At the r²SCAN-L level, HfZrMoZn (P4mm) shows a D(E) averaged from about 0.2 eV below to about 0.2 eV above EF of 0.910 states/eV per atom and a ⟨vF⟩ of 3.607 10⁵ m/s.
According to MS-PBEl, the point defect Bi_{As} in a sheet of Ni5AsTe2 (substitution level 1/4) has a work function Φ of 4.2 eV.
At the HSE level, the point defect S_{N} (site 3 of 3) in Ti2HfCN2 (P-3m1) (substitution level 1/16) shows a substitution energy of 3.2 eV.
According to DD-RSH-CAM, the point defect V_{Ge}^{×} in La2GeMoO8 (I-4) (48-atom simulation cell) has a calculated widest DOS gap near the Fermi level EF of 4.371 eV, a calculated energy separation between the highest filled and lowest empty states of 4.371 eV, a total spin moment ms of the cell of 4 Bohr magnetons and a largest local magnetic moment (spin contribution) of 0.877 Bohr magnetons.
At the DD-RSH-CAM level, Cu substituting for Ni in Rb2NiF4 (I4/mmm) (1 in 4) shows a calculated energy separation between the highest filled and lowest empty states of 9.614 eV, a total spin moment ms of the cell of 1 Bohr magnetons and a largest local magnetic moment (spin contribution) of 1.877 Bohr magnetons.
At the r²SCAN+D3(BJ) level, an atomically thin sheet of Ta2ReS5Se (Cm) (thickness 1 layer) shows an average nearest-neighbor distance ⟨dNN⟩ of 2.422 Å, a geometric thickness (center to center of the outermost atoms) of 3.264 Å, a unit-cell parameter a of 5.674 Å and a length of lattice vector b of 9.785 Å.
According to r²SCAN, ordered Cd0.5Zn0.5O (P3m1) has an E_f of -1.4 eV/atom.
At the EV93 level, the point defect V_{Te}^{×} in Pt2AgTe3 (P-3m1) (36-atom simulation cell) (remark: doubtful: the average over energy may be far from the value at the Fermi level itself, and can even change the other way) shows a D(E) averaged from about 0.4 eV below to about 0.4 eV above EF of 0.266 states/eV per atom.
At the HSE level, the point defect Br_{S} (next to 2 Ag and 2 Pt) in Pt2AgS4 (P2/m) (substitution level 1/16) shows a calculated widest DOS gap near the Fermi level EF of 0.593 eV and a calculated energy separation between the highest filled and lowest empty states of 0.000 eV.
At the PBEsol+DMFT level, Sc3HfCo4 (Pmmm) shows a max. long-lived d moment (PM state) of 0.318 Bohr magnetons and a largest equal-time local magnetic moment of any d shell of 1.446 Bohr magnetons.
According to r²SCAN, a (0001)-oriented Fe3As surface (P63/mmc) (8.4 Å thick film) has a work function Φ of 4.4 eV.
According to r²SCAN, the point defect Al_{Cd} (site 1 of 6) in MgCd6Te7 (R3m) (substitution level 1/18) has a unit-cell parameter a of 4.631 Å, a lattice constant c of 79.00 Å, a ⟨d⟩ from the doped site to its 4 NNs of 2.697 Å and a volume change per atom of 0.003 %.
At the r²SCAN+rVV10 level, Hg substituting for Ga (site 2 of 2) in MnGa2S2Se2 (P1) (1 in 10) shows a total spin moment ms of the cell of 24 Bohr magnetons and a largest local magnetic moment (spin contribution) of 4.361 Bohr magnetons.
According to r²SCAN, the point defect H_{i}^{×} in KYRuH6 (F-43m) (36-atom simulation cell) has a calculated widest DOS gap near the Fermi level EF of 2.244 eV and a calculated energy separation between the highest filled and lowest empty states of 0.000 eV.
At the GGA-PBEsol level, Y2Pt6Si (C2/m) shows an E_f of -1.1 eV/atom.
According to SG4, the point defect Pd_{Ga}^{×} (4-fold site) in BaPtPd2Ga4 (R-3m) (32-atom simulation cell) has a D(E) averaged from about 0.4 eV below to about 0.4 eV above EF of 0.397 states/eV per atom.
At the GGA-PBEsol level, the (11-20) surface of BaVRuO6 (P312) (5.1 Å film) (remark: not the ground state) shows a largest local magnetic moment (spin contribution) of 0.431 Bohr magnetons.
At the r²SCAN level, Zn substituting for Al (site 2 of 11) in Ti5Al11 (Pmm2) (4.55% Zn) shows a unit-cell parameter a of 2.847 Å, a length of lattice vector b of 4.618 Å, a lattice constant c of 19.58 Å, a ⟨d⟩ from the doped site to its 12 NNs of 2.827 Å and a volume change per atom of -0.307 %.
At the DFT-LDA level, the point defect Cd_{Si} in eulytine (Bi4Si3O12) (substitution level 1/6) (remark: doubtful: the moment doesn't fit the electron count, so bands are partly filled on this k-mesh) shows a total spin moment ms of the cell of 1.493 Bohr magnetons and a largest local magnetic moment (spin contribution) of 0.064 Bohr magnetons.
According to AM05, a neutral O vacancy (5-fold site) in Na4TcO5 (I4) (30-atom cell, from the pure elements) (remark: doubtful: it includes the strain energy of another functional's geometry) has a defect formation energy of 3.6 eV.
At the optB88-vdW level, the point defect V_{S}^{×} (site 4 of 4) in Hf2PtS4Se2 (P3m1) (36-atom simulation cell) (remark: doubtful: the moment doesn't fit the electron count, so bands are partly filled on this k-mesh) shows a total spin moment ms of the cell of 1.125 Bohr magnetons and a largest local magnetic moment (spin contribution) of 0.140 Bohr magnetons.
According to DFT-LDA, Zr2Rh2SbAs (P-4m2) (remark: doubtful: it includes the strain energy of another functional's geometry) has a formation energy referenced to the F-43m phases of ZrRhSb and ZrRhAs of 21.18 meV/atom.
According to PBEsol+DMFT, the point defect S_{Mo}^{×} in WMo2SnS8 (P-6m2) (48-atom simulation cell) has a max. long-lived d moment (PM state) of 0.185 Bohr magnetons and a largest equal-time local magnetic moment of any d shell of 1.758 Bohr magnetons.
At the GGA-PBEsol level, a slab cut parallel to the (10-10) plane of Nb2Co3Sn (slab thickness of about 9 Å, indexed in the ordered cell, Co atoms nearest the surface replaced with Rh) shows an average nearest-neighbor distance ⟨dNN⟩ of 2.392 Å, a geometric thickness (center to center of the outermost atoms) of 7.676 Å and a nearest-neighbour distance from a substitution site to the rest of the slab of 2.543 Å.
At the DD-PBE0 level, the point defect V_{Br}^{×} (site 2 of 2) in CsNaPb2Br6 (R3) (30-atom simulation cell) shows a calculated widest DOS gap near the Fermi level EF of 1.912 eV, a calculated energy separation between the highest filled and lowest empty states of 1.841 eV, a total spin moment ms of the cell of 1 Bohr magnetons and a largest local magnetic moment (spin contribution) of 0.360 Bohr magnetons.
At the HSEsol level, a (10-10)-oriented CaCu2Ge surface (P63/mmc) (3.6 Å thick film) (remark: doubtful: it includes the strain energy of another functional's geometry) shows an E_surf of 1.3 J/m2.
According to HSE, the (110) surface of PtNi8 (I4/mmm) (10.6 Å film) (remark: doubtful: the cells may be in different spin or electronic states, so their differences needn't come from the stated change) has a D(E) averaged from about 0.2 eV below to about 0.2 eV above EF of 0.270 states/eV per atom, a near-EF spin polarization of -15.50 % and a largest local magnetic moment (spin contribution) of 1.069 Bohr magnetons.
At the HSE12s level, a (100)-oriented KAu3Sn3 surface (Pmmn) (4.7 Å thick film) shows a CBM depth below vacuum of 3.4 eV.
At the r²SCAN+SOC level, a (001)-oriented ScPtIn2 surface (Cmcm) (11.4 Å thick film) shows a D(E) averaged from about 0.2 eV below to about 0.2 eV above EF of 0.540 states/eV per atom.
At the HSE level, RbNaLiAsCl6 (R3) shows an effective mass of electrons of 1.24 m_0.
According to DFT-LDA, TiSTe (R-3m) (remark: doubtful: it includes the strain energy of another functional's geometry) has an E_f of -1.1 eV/atom.
According to TPSS, In3BNP3 (Cm) (remark: doubtful: the gap is so narrow that the bands may be inverted) has an effective mass of electrons of 0.13 m_0.